Crystal & Symmetry & Theory & Result \\
\hline
Gd$_{3}$Y$_{13}$O$_{24}$ & C2 & r²SCAN & bulk modulus B 147 GPa \\
LuCu$_{2}$ & Imma & r²SCAN & average Bader volume of Lu 15.1 Å3; average Bader volume of Cu 17.3 Å3 \\
Sr2Pd4AgSb3 & P-4m2 & r²SCAN & DOS(E$_{F}$) (with SOC) 0.45 per eV per atom \\
SOCl2 & P21/c & r2SCAN+rVV10 & modulus of elasticity in shear 6.1 GPa; modulus of elasticity in tension 15.1 GPa; Poisson ratio 0.24; crystallographic density D$_{x}$ 2.16 g/cc; modulus of hydrostatic compression 9.5 GPa; A$_{U}$ 0.69 \\
MnPt3 & P63/mmc & r²SCAN & logarithmic volume derivative of the magnetic moment 0.54; modulus of hydrostatic compression 218 GPa \\
C$_{14}$H$_{14}$N$_{4}$O$_{6}$ & P$\bar{1}$ & HSE06 & computed electronic band gap 2.61 eV \\
AgIn$_{2}$AsSe$_{2}$ & I$\bar{4}$m2 & HSE06 with spin–orbit coupling & electron band mass 0.07 m_e \\
PtAlTe$_{4}$ & C2/m & r2SCAN+rVV10 & ρλ along the worst axis 37.2 ×10⁻¹⁶ Ω m² \\
Mg$_{3}$Rh$_{2}$ & I4/mmm & r²SCAN & L* 78; CIE 1976 a* coordinate 1; yellowness (b*) 3; C* value in CIELAB color space 3 \\
Ti4RhIr & C2/m & r²SCAN & elastic stiffness C44 94.5 GPa; elastic stiffness C55 104 GPa; elastic stiffness C66 113 GPa; elastic stiffness C15 -24.9 GPa; elastic stiffness C25 3.5 GPa; elastic stiffness C35 6.5 GPa \\
Na$_{3}$NbO$_{4}$ & P2/c & r²SCAN & electric field gradient V$_{zz}$ at Nb -2.50 ×10²¹ V/m²; Nb-site field-gradient asymmetry parameter 0.76; Nb NQCC (absolute value) 19.4 MHz; frequency of the uppermost Nb NQR line 3.07 MHz \\
Ta2NbCo9 & R-3m & r²SCAN & 5d orbital population per Ta atom (occupied states) 4.1; barycentre of the filled part of the Ta 5d band referenced to the Fermi energy -3.15 eV; 4d orbital population per Nb atom (occupied states) 4.4; barycentre of the filled part of the Nb 4d band referenced to the Fermi energy -3.10 eV; 3d orbital population per Co atom (occupied states) 7.9; barycentre of the filled part of the Co 3d band referenced to the Fermi energy -1.97 eV \\